First-principles data

Calculations on F on C's site next to P on Si's site in 4H-SiC [P63mc] (4H polytype, charge +1, spin 1/2, on the hexagonal site of Si and the quasi-cubic site of C, about C1 symmetry, nucleus: Si with 4 C at 1.88 to 1.91 Å, 3.09 Å from the atom with the most spin) with r2SCAN on HSE06 geometries yield an atomic spin population (Voronoi partitioning) of 0.011 electrons. Calculations on the etch step (*Si)(*SiH)2SiH + MeOH(g) → (*Si)(*SiH)2Si(OCH3) + H2(g) (MeOH replacing H) on Si(110) surface with each topmost Si atom bonded to one H atom (1.25 nm² cell) with r2SCAN+rVV10 yield a change in zero-point energy from the adsorbed reactant to the transition state of -0.11 eV, a ZPE(TS) − ZPE(separated reactants) of -0.09 eV, a ΔZPE for reactant adsorption of 0.03 eV and a change in zero-point energy from isolated reactants to isolated products of -0.19 eV. With transition-state theory on HSE06-D3(BJ)//r2SCAN+rVV10 with a CCSD(T) cluster correction, we obtain for the etch step (*O)3Si(CH3) + HF(g) → (*O)2SiF(CH3) + *OH (HF breaking the Si-O back bond) on a-SiO2 with Si-CH3 species at an areal density of 4.1 nm⁻² (at the Si that starts bonded to O at 1.61, O at 1.64, O at 1.66 and C at 1.84 Å, whose 1.66 Å bond breaks, 1.45 nm² cell) (remark: r2SCAN+rVV10 missed its lab check on barriers; may include the release of crowding strain; one patch of a glass that a learned potential made; one site of one small amorphous model) a log10 of the rate of passage through the TS in s⁻¹ per free site from the gas-phase reactant at 1 Torr and 25 °C of -14.8, a log10 of the rate of passage through the TS in s⁻¹ per free site from the gas-phase reactant at 1 Torr and 250 °C of -7.3, a log10 of the rate of passage through the TS in s⁻¹ per free site from the gas-phase reactant at 1 Torr and 600 °C of -3.3, a log10(k/s⁻¹) for barrier crossing from the adsorbed state at 25 °C of -10.8, a log10(k/s⁻¹) for barrier crossing from the adsorbed state at 250 °C of -1.1 and a log10(k/s⁻¹) for barrier crossing from the adsorbed state at 600 °C of 4.1. With PBE0-D3(BJ)/SMD//B3LYP-D4, we obtain for the aqueous cleavage of the Ta-N bond of TaO(OH)2-NHTaO(OH)2 (a cluster model of the oxidised surface of a nitride of Ta) by HF2⁻ (3 further explicit waters, etchant at 1 mol/L, a path on which the metal first binds the new group) (remark: this method missed its lab check; includes the metal's uptake of water; the metal may hold too few waters; forms with a further bridge, which can be much lower, were left out) a Gibbs free energy of the reactant complex relative to the separated reactants at 25 °C of -84.3 kJ mol⁻¹, a ΔG_TS1 referenced to the separate reactants (Ta–F bond making and H transfer, T = 25 °C) of -58.9 kJ mol⁻¹, a free energy at 25 °C of the intermediate with the bond unbroken and a new non-aqua ligand on the metal centre, relative to the isolated reactants of -124.0 kJ mol⁻¹, a ΔG‡ of the second TS (Ta–N scission with H transfer, 25 °C) measured from the separated reactants of -86.8 kJ mol⁻¹ and a Gibbs free energy change from the separated reactants to the product complex at 25 °C of -180.6 kJ mol⁻¹. Calculations on a Co interstitial defect in diamond (C) with G0W0 from r2SCAN + r2SCAN relaxation energies (remark: a lower state may be missing; less sure for a partly filled d or f shell; the host's gap may be too narrow; not converged with the cell's size; not checked against measurements) yield an E(0/−) - E_VBM of 3.35 eV. With r2SCAN+rVV10//rev-vdW-DF2, we obtain for the reaction NH3* + I* → NH2* + HI* on Si-terminated ZrSi2(021) (axes c < a < b) (remark: the same calculation in rev-vdW-DF2 missed its lab check) a ΔE‡ from the separately adsorbed reactants of 1.49 eV. With r2SCAN-D4//ωB97M-V, we obtain for the gas-phase reaction W(OtBu)6 → W(OH)(OtBu)5 + Me2C=CH2 (remark: not checked against measurements) a one-step enthalpy of the transition state relative to the reactants at 298 K of 178.6 kJ mol⁻¹. With ωB97M-V//ωB97X-D3(BJ), we obtain for the gas-phase dissociative ionization e⁻ + YCl3(NHMe2) → YCl3 + HNMe2⁺ + 2 e⁻ (remark: not checked against measurements) a thermodynamic energy threshold E_thr at 0 K of 9.88 eV. With DFT (LDA), we obtain for rutile-type TiO2 with 1 Mg and 2 Ta substituted on the Ti sublattice per 8-formula-unit cell (lowest arrangement found, stress-free, space group Imm2, the ideal rutile cell's axes a ≤ b, single domain at 0 K and fixed strain) (remark: the same calculation in r2SCAN+rVV10 missed its lab check; functionals disagree on how polar it is; the cell is polar, so this may be a frozen ferroelectric's response; undoped rutile TiO2 comes out much too soft) a minimum principal static relative permittivity of 107, a middle eigenvalue of the static dielectric tensor of 141 and a largest principal static dielectric constant of 469. With DFT (LDA), we obtain for P21/c ZrO2 with 6.25% of the cations replaced by Sc and 6.25% by V (stress-free, one quasi-random Zr28Sc2V2O64 cell) (remark: not checked against measurements) a smallest of the three pseudocubic lattice parameters of 5.050 Å, an intermediate pseudo-cubic cell parameter of 5.153 Å and a maximum pseudocubic lattice parameter of 5.225 Å. With r2SCAN on r2SCAN+rVV10 geometries, we obtain for an N atom (bonded to C and N, and to Cu of the surface) of intact adsorbed 1,2,4-triazole on bare Cu(111) (coverage 1.14 per nm²) a Q_Bader of N (ground state) of -0.77 e, a Bader charge on N in the core-hole state, including the charge of the hole of -0.82 e and a gain in QTAIM electron population of the adsorbate due to the core hole (exaggerates the charge transfer) of 0.68. Calculations on the reaction H2(g) → H* + H* (dissociative adsorption) at the two atoms of one dimer (bare As and bare As) on bare GaAs (001) slab with a c(4×4)β surface reconstruction (the dimer is the middle one of its block, 1.28 nm² cell) with r2SCAN+rVV10 (remark: other bonds change too) yield an interatomic distance of the shorter of the two new H-As bonds after the reaction of 1.51 Å and a length of the longer of the two newly formed H–As bonds in the product of 1.56 Å. With r2SCAN+rVV10, we obtain for one NO molecule in borophosphosilicate glass with three B and two P to 14 Si (modelled as Si28B6P4O75) (at one cell's bottleneck, in a ring of 5 Si, 1 B, 1 P and 7 O atoms, centred 1.95 Å from the nearest atom of the undisturbed glass, closest contact N to O 2.36 Å) (remark: not checked against measurements; the glass is a bond-switching model; the search can miss sites where the gas takes an electron or reacts) an energy barrier for permeation from the gas phase to the highest saddle point on the most favourable path through the glass of 0.48 eV, an overall diffusion barrier along the optimal minimum-energy path (MEP) through the glass, referenced to the lowest-energy site of 0.82 eV and a ZPVE contribution to the permeation energy barrier of 0.05 eV. With ωB97M-V//ωB97X-D3(BJ), we obtain for the reaction BFBr⁺(g) → BF(g) + Br⁺(g) (remark: not checked against measurements) a 0 K dissociation energy of 6.03 eV. With optB88-vdW//r2SCAN+rVV10, we obtain for the reaction HfCp2Cl2 → Hf(C5H5)2Cl* + Cl* (HfCp2Cl2 = dichlorobis(cyclopentadienyl)hafnium) at a full inhibitor layer of acetic acid (bound by AcOH → C2H3O2* + ½ H2; 7.6 per nm²), less one molecule per cell, on bare Ru(0001) (1.57 nm² cell) (remark: not checked against measurements; a product has no bond to the surface, and might desorb) a ΔE_rxn (separated reactants → adsorbed products) of -0.08 eV. Calculations on polar orthorhombic Hf0.5Zr0.5O2 with Ti substituting for 6.25% of the cations ((111) film at -2% biaxial strain, one quasi-random Hf15Zr15Ti2O64 cell) with r2SCAN+rVV10 yield an average volume per cation of 32.41 Å^3, an average polar distortion amplitude per anion, measured from the fluorite positions of 0.302 Å and an average in-plane stress (positive = tensile, negative = compressive) of -8.6 GPa.